At the DFT (PBEsol) level, RbLiBi₂O₆ (R32, no. 155) shows an enthalpy of formation of -1.12 eV atom⁻¹. At the DFT (PBE) level, Pt₄SiGe₃ (Pm, no. 6) (remark: doubtful: it includes the strain energy of another functional's geometry) shows an enthalpy of formation of -0.50 eV atom⁻¹.